First-principles data

Within r²SCAN, Co at the Cr position (Co_Cr) in CrN (I4/m) (1/12 substitution) is found to have a lattice constant a of 7.502 Å, a lattice constant c of 3.110 Å, a mean distance from the doped site to its 4 nearest neighbours of 1.889 Å and a change in volume per atom of -0.235 %.
The neutral Se vacancy (V_Se) (next to 1 Cd and 3 Hg) in Cd6HgS5Se2 (R3m) (42-site supercell, all Δμ = 0 relative to the elemental phases) was studied in vdW-DF3-opt1 (remark: doubtful: it includes the strain energy of another functional's geometry), where its formation energy equals 1.50 eV.
In at the Ga position (In_Ga) in ScCu9Ga2 (R-3m) (1/8 substitution) was studied in GGA-PBEsol, where its substitution energy equals -0.09 eV.
The neutral H interstitial (H_i) in TaW3N4 (Pmm2) (32-site supercell, all Δμ = 0 relative to the elemental phases) was studied in HSE (remark: doubtful: it includes the strain energy of another functional's geometry), where its formation energy equals 1.66 eV.
Within HSE, Zr3Pt2PdAlIn2 (Amm2) is found to have a calculated band gap of 0.00 eV.
The (110) surface of KAuC2 (P4/mmm) (14.9 Å thick) was studied in optB88-vdW, where its calculated band gap equals 1.84 eV.
Within HSE, ScWN3 (P21/m) is found to have a volume of 13.9 Å³ per atom.
Within vdW-DF-cx, the (010) surface of TiAl5 (C2/m) (12.8 Å thick) is found to have a density of states within about 0.2 eV of the Fermi level of 0.578 states/eV per atom.